Sn migration by the vacancy mechanism in Ti2AlN (P63/mmc) (on Al's site, paired with a vacancy of Al) was studied in DFT-r2SCAN, where its transition-state tin magnetic moment equals 0 Bohr magnetons, its relaxation volume ΔV_rel at the transition state equals 5.9 Å^3, its shortest Sn–Ti separation in the transition-state geometry equals 2.80 Å and its shortest Sn–Al separation in the transition-state geometry equals 3.00 Å.